Calculated properties

Formula, Space group, System, Functional, Remark, Result
α-Al2O3(0001) chlorinated to 5.1 terminal Cl and 5.1 bridging OH per nm², -, "surface Cl atom (bonded to Al, and to Zr of the adsorbate; 0.1 Å below the adsorbate-free surface's top heavy atom) beside the adsorbed product of the step O-H* + Zr(NMe2)4 → O-Zr(NMe2)3* + HNMe2, adsorbate coverage of 0.73 per nm²", r2SCAN on r2SCAN+rVV10 geometries, the product may have lower forms, "ground-state Bader charge of Cl -0.76 e; net Bader charge of the core-ionized chlorine atom, core-hole charge included -0.02 e"
C interstitial near the nitrided SiO2/4H-SiC interface on the polar faces, -, "5.6 Å into the amorphous SiO2 from interface 1, the Si face, (0001), of 4H-SiC against nitrided SiO2, bonded to 1 O + 1 Si at charge +2, bonded to 1 O + 2 Si at charge -1", DFT-HSE06, one site in one model, "net spin magnetic moment in charge state +2 0.00 μB; nearest-neighbor distance of the C atom, to O, charge state +2 1.109 Å; intrinsic atomic orbital charge, C atom, q = +2 0.35 e"
rhombohedral ZnInGaO4, R3m, "point defect Gd_Zn, ordered approximant, 1e20 defects/cc, each with charge +1, excl. free-carrier scattering, directional avg.", HSE06 (partly with r2SCAN force constants) + T-matrix and Boltzmann transport, "the same calculation in r2SCAN missed its lab check on dopants that give free carriers; the defect's scattering is probably a little low; the real, disordered material conducts heat much less well", phonon thermal conductivity at 300 K with defect-induced force-constant changes but no mass difference 20.4 W/mK
B4 ZnO, -, "point defect Cu_Zn, charge state +1, 2 unpaired electrons, free-carrier scattering neglected, defect concentration 1 × 10²⁰ cm⁻³, directionally averaged", r2SCAN + T-matrix and Boltzmann transport, this method missed its lab check on dopants that give free carriers; the defect's scattering is probably a little low; leaves out scattering by the defect's spin or reorientation; the change in the bonds probably reaches beyond the atoms calculated; sensitive to a small gap between the defect's levels, drop in κ_lat at T = 300 K 18 %; defect-induced thermal resistivity at 300 K 4.6 m K/kW
reaction Si2Cl6* → SiCl2SiCl3* + Cl* on Ni-terminated δ-Ni2Si(100) (axes b < a < c) precovered with 3.8 Cl per nm², -, surface cell area 1.05 nm², harmonic transition-state theory on optB88-vdW//rev-vdW-DF2, "the same calculation in rev-vdW-DF2 missed its lab check on clean surfaces' barriers; the layer rearranges into a higher form than its reference, and a lower one may exist; DFT didn't follow the whole path; may be too fast, as any rise to the separated fragments isn't counted", log₁₀ of the forward rate constant kf (s⁻¹) at 200 °C 5.6; log₁₀ of the forward rate constant kf (s⁻¹) at 300 °C 6.7; log₁₀ of the forward rate constant kf (s⁻¹) at 400 °C 7.5
β-Si3N4, -, "point defect Hg_Si, charge 0, spin 1, about Cs symmetry, nucleus: Si with 4 N at 1.72 to 1.73 Å, 1.73 Å from the atom with the most spin", DD-PBE0 on HSE06 geometries, -, local spin population from Voronoi analysis 0.000 electrons
antimony-doped 2H-MoTe2 (P63/mmc) at a doping level of 5.4×10²⁰ atoms/cm³ (2.08% Te-site substitution), -, "layered bulk, neutral dopants in a periodic supercell, undoped r2SCAN+rVV10 lattice parameters, without SOC", LAK on r2SCAN+rVV10 geometries, not checked against measurements, "Fermi level depth below the valence band maximum (undoped host, rigid-band approximation, same hole concentration) 0.121 eV; N(EF) of the undoped host with rigid bands at the same hole concentration 8.2e+21 per eV per cm³"
cubic TiN, Fm-3m, "vacancy-mediated Ca diffusion, Ti-site substitutional–vacancy pair, vacancy also on the Ti site", optB86b-vdW on r2SCAN geometries, the same calculation in r2SCAN missed its lab check, diffusion activation energy at constant vacancy concentration 3.71 eV
the gas-phase oxidative addition Ir(CH2CHCH2)(CO)3 + H2 → IrH2(CH2CHCH2)(CO)3, -, -, PBE0-D3(BJ) on a saddle from the learned potential OrbMol-v2, not checked against measurements; DFT didn't confirm this saddle, relative electronic energy of the singlet TS for step 1 of 2 (separated reactants taken as zero) 60.9 kJ/mol; relative electronic energy of the singlet TS for step 2 of 2 (separated reactants taken as zero) 50.9 kJ/mol
cubic Au, Fm-3m, "freestanding 1.19-nm-thick (111)-oriented thin film, slab of 5 atomic layers, ordered Cl adlayer (6.8 atoms/nm²) on the top surface", DFT-r2SCAN, -, "relaxed interlayer spacing d_1,2 (layers numbered from the top) 2.360 Å; relaxed interlayer spacing d_2,3 (layers numbered from the top) 2.381 Å; relaxed interlayer spacing d_3,4 (layers numbered from the top) 2.371 Å"
amorphous In-Ga-Zn-O (In:Ga:Zn = 4:2:3), -, "O atom (neighbours In at 2.10 Å (which has 5 O), In at 2.15 Å (5 O), In at 2.21 Å (5 O), In at 2.52 Å (6 O); 2.56 Å from the defect) at an O vacancy (charge 0; the missing O was bonded to 3 In; nearest metals In at 1.5 Å, In at 2.1 Å, In at 2.5 Å, Zn at 2.8 Å and Zn at 3.3 Å), broadening width 1 eV, energies corrected to reproduce the experimental peak in ZnO", LAK with a full core hole on r2SCAN geometries, not checked against measurements; a learned potential made the glass, "O K-edge absorption cross section at the 1st of 4 peaks 0.68 Mb; σ_peak (O K-edge, 2nd of 4 peaks) 0.68 Mb; peak absorption cross section σ_peak at the oxygen K edge (3rd peak out of 4) 0.60 Mb; oxygen K-edge X-ray absorption cross section at peak 4 of 4 0.42 Mb"
c-Si, -, "nearest-neighbor Ni_i–In_Si pair, net spin moment: 0 μB for charge +1, 1 μB for charge 0", r2SCAN + one-dimensional multiphonon theory with HSE06 coupling, "such values missed their lab check badly, and real capture can be far faster", "direct nonradiative multiphonon hole capture cross section at T = 300 K, initial charge state 0 9.8e-15 cm²"
amorphous indium aluminum oxide (In:Al = 2:1 in atomic ratio) with interstitial hydrogen, -, "EF at the CBM, referenced to ½H2", DFT-HSE06, a learned potential made the glass; not checked against measurements, "std. dev. of formation energy over sites, q = +1 0.17 eV; width (standard deviation) of the distribution of formation energies over sites for charge -1 (hydride centers only at -1) 0.24 eV"
cubic ZrN, Fm-3m, "Os dissolved, chemical potentials bounded by the elemental phases or spontaneous vacancy formation, competing compounds not considered", PBEsol on r2SCAN geometries, not checked against measurements, "equilibrium activation energy for diffusion by the interstitial mechanism, relative to its most stable site (Zr-rich limit) 5.68 eV; equilibrium activation energy for diffusion by the interstitial mechanism, relative to its most stable site (N-rich limit) 7.99 eV"
CH3CH2I* → C2H5* + I* on Mo(110) precovered with 10.7 O/nm², -, surface cell area 1.12 nm², harmonic transition-state theory on RPBE//rev-vdW-DF2, "the layer has a lower arrangement that the search missed; the barrier may be too high, as the path starts above the reactants' lowest state; the layer rearranges into a higher form than its reference, and a lower one may exist", "log₁₀ of the forward rate constant kf (s⁻¹) at 200 °C 0.6; log₁₀ of the forward rate constant kf (s⁻¹) at 300 °C 2.9; log₁₀ of the forward rate constant kf (s⁻¹) at 400 °C 4.4; log10 of the reverse rate constant in s⁻¹ at 300 °C, per site at unit coverages -4.9"
elementary step CH3CH2I* ⟶ CH2CH2I* + H* on a Ru(0001) surface precovered with hexafluoroacetylacetonate at 1.3 nm⁻², -, "1.59 nm² cell, hfac: hexafluoroacetylacetonate", rev-vdW-DF2, this method missed its lab check on clean surfaces' barriers; a reactant or product has no intact minimum; further bonds break past the saddle, "ETS − EIS, with the adsorbed reactant as initial state 0.23 eV"
hexagonal VN, P-6m2, "point defect Cr_V, chemical potentials bounded by the elemental phases or spontaneous vacancy formation, competing compounds not considered", PBEsol on r2SCAN geometries, not checked against measurements, heat of solution of bulk chromium at the V-rich limit 0.98 eV; heat of solution of bulk chromium at the N-rich limit -1.78 eV
ferroelectric LiTaO3, -, point defect Cd_Ta, DFT-HSE06, this charge state isn't settled, "nearest-neighbour Cd–O distance, charge state -3 2.15 Å; displacement of Cd from the lattice site in charge state -3 0.06 Å"
"transfer of the Cp ring from adsorbed Al(CH3CH(CH2)CH3)2(Cp) to the Al-terminated NiAl(100) surface, leaving Al(CH3CH(CH2)CH3)2*", -, -, optB88-vdW//rev-vdW-DF2, "the same calculation in rev-vdW-DF2 missed its lab check; a bond is so stretched that an adsorbate may be little more than its pieces; an adsorbate's ring lies on the surface, and has nearly left its metal; the barrier may be far too high, as the path may not begin at the reactant's lowest pose; the path may not begin at the reactant's pose", "ETS − EIS, with the adsorbed reactant as initial state 1.33 eV"
"indium gallium oxide (amorphous, 1 In per 2 Ga)", -, "Ga atom (bonded to 4 O; 2.75 Å from the defect) at interstitial H (charge +1; as a hydroxyl; nearest metals Ga at 2.6 Å, Ga at 2.6 Å, Ga at 2.7 Å, Ga at 3.1 Å and In at 3.3 Å)", LAK on r2SCAN geometries, "such values missed their lab check; a learned potential made the glass; includes a lasting rearrangement of the glass; the sign means little, as η is near 1", gallium-71 quadrupolar coupling C_Q -19.9 MHz
amorphous In-Ga-Zn-O (In:Ga:Zn = 5:1:6), -, "Zn atom (neighbours O at 1.94, 1.99 and 2.14 Å; H at 1.58 Å; nearest metal Zn at 2.77 Å; 1.58 Å from the defect) at an O vacancy with one H 3.7 Å away (charge -1; as H on metal; the missing O was bonded to 2 In and 2 Zn; the metals nearest to the vacant site are Zn at 1.8 Å, In at 2.0 Å, Zn at 2.3 Å, In at 2.7 Å and In at 3.4 Å)", LAK on r2SCAN geometries, "such values missed their lab check; a learned potential made the glass; it may ionize in a larger cell; metals trap two of the electrons, and in HSE06 such forms are almost never as stable as charge +1", nuclear quadrupole coupling constant C_Q of ⁶⁷Zn 24.5 MHz; asymmetry ηQ of the quadrupole coupling tensor 0.65
α-cristobalite SiO2(101) with 4.9 single silanols per nm², -, "band of the antisymmetric C-H stretch of CH3 bonded to Al (8 modes per cell) at the reacting site after the step O-SiMe3* + Al2Me6 → O-Al2Me5* + SiMe4 (earlier: SiMe3(NMe2) binds at O-H and loses NMe2 as HNMe2), 1.6 nm² cell", DFT-PBEsol, such values missed their lab check in r2SCAN+rVV10; the product may have lower forms, intensity-weighted band centre (harmonic) 3015 cm-1
adsorbate-free Ta (110) facet, -, "C atom (bonded to H and 2 C, and to 2 Ta of the surface; one of 5 alike) of intact adsorbed aniline, adsorbate coverage of 0.81 per nm²", PBEsol ΔSCF on r2SCAN+rVV10 geometries, not checked against measurements, "core-level C 1s binding-energy shift (relative to C bonded to H and 2 C in gaseous aniline, a mean over 5 such atoms, after adding the adsorbate-free surface's work function) 0.14 eV"
gaseous TeOCl2, -, name: dichlorooxotellurium, binary-encounter-Bethe (BEB) theory on G0W0 levels//ωB97X-D3(BJ), this method missed its lab check, maximum total electron ionization cross section σ_max 12.6 Å²
RuAl, Pm-3m, "W migration by the vacancy mechanism, starting from W on Ru's site and a vacancy of Ru, whose lowest pair has W moved to Al's site, rich limits set by the pure elements or spontaneous vacancies, ignoring other compounds", RPBE on r2SCAN geometries, the same calculation in r2SCAN missed its lab check; an upper bound; diffusion in real samples may be far faster, Ru-rich activation energy for diffusion via equilibrium vacancies 3.39 eV; Al-rich activation energy for diffusion via equilibrium vacancies 2.12 eV
germanium-doped 2H-MoSe2 (P63/mmc) at a doping level of 6.7×10²⁰ atoms/cm³ (2.08% Se-site substitution), -, "layered bulk, neutral dopants in a periodic supercell, undoped r2SCAN+rVV10 lattice parameters, without SOC", r2SCAN on r2SCAN+rVV10 geometries, not checked against measurements, "CBM shift upon doping, with host-core alignment 0.017 eV; remaining spectral weight at the bottom of the conduction band 96 %; Ge character of the CBM 0.1 %"
alpha-GaN, -, "nearest-neighbor F_i–V_Ga pair, net spin moment: 1 μB for charge -1, 0 μB for charge -2", DD-r2SCAN, "such barriers missed their lab check, and real ones can be far lower", "height of the crossing point above the initial-state minimum in the configuration coordinate diagram, electron capture at q = -1 0.20 eV; electron capture barrier from Marcus theory (initial charge state -1) 0.21 eV; Marcus-theory energy barrier to hole capture, initial charge -2 0.96 eV"
hexagonal TiB2, P6/mmm, "interstitial C (C_i) diffusion, direction of maximum diffusivity, lying in (001), in 1 bar CH4 + 1 bar H2, extrapolated from the dilute limit ignoring compound formation", r2SCAN + harmonic transition-state theory, "not checked against measurements; one hop wasn't confirmed by a DFT saddle, so a barrier may be higher; reaching this path from the most stable site may cost more", log10 permeability in atoms/(m·s) at 100 °C -71.9; log10 permeability in atoms/(m·s) at 400 °C -27.8; log10 permeability in atoms/(m·s) at 800 °C -7.1
4H-SiC, P63mc, "nearest-neighbor H_i–Ga_Si pair, 4H polytype, charge -1, spin 1/2, on the quasi-cubic site of Si, about Cs symmetry, nucleus: C with 4 Si at 1.88 to 1.91 Å, 2.3 Å from the atom with the most spin", DFT-HSE06, this charge is never the stable one, A(¹³C) principal value (smallest in magnitude) 14.5 MHz; ¹³C hyperfine principal value A2 (intermediate in magnitude) 14.8 MHz; A(¹³C) principal value (largest in magnitude) 27.3 MHz; core-polarization contribution to the ¹³C isotropic hyperfine coupling constant -3.52 MHz
unsupported (100) nanosheet comprising 4 cationic layers of orthorhombic Pca21-ZrO2, -, "polar axis: c, adsorbed H2O: 2 per face, cell area: 26 Å²", PBEsol on r2SCAN+rVV10 geometries, the same calculation in r2SCAN+rVV10 missed its lab check; the bare film is only metastable, E_ads per H2O on the clean slab (negative if exothermic) -1.581 eV
MgZn7Se8, F-43m, "Gd on Zn's site, an ordered alloy, on the 4b site with 4 Se neighbours at a mean 2.47 Å", r2SCAN with HSE06 band edges + a hydrogenic model with r2SCAN's band mass, the host's gap may be too narrow; this method missed its lab check; 4f levels left out, (1+/0) thermodynamic transition level above the valence band edge 2.47 eV; (1+/0) thermodynamic transition level below the conduction band edge 0.02 eV
the gas-phase protolysis Ru(Me-amd)2(CO)2 + CH3CH(CH3)OH → Ru(CH3CH(CH3)O)(Me-amd)(CO)2 + HMe-amd, -, "HMe-amd: N,N'-dimethylacetamidine, Me-amd: N,N'-dimethylacetamidinate", transition-state theory with Eckart tunneling on ωB97M-V//ωB97X-D3(BJ), this method missed its lab check on rates, log10 of the per-collision reaction probability at 100 °C in the high-pressure limit -15.2; log10 of the per-collision reaction probability at 200 °C in the high-pressure limit -11.8; log10 of the per-collision reaction probability at 300 °C in the high-pressure limit -10.2; log10 of the per-collision reaction probability at 400 °C in the high-pressure limit -9.6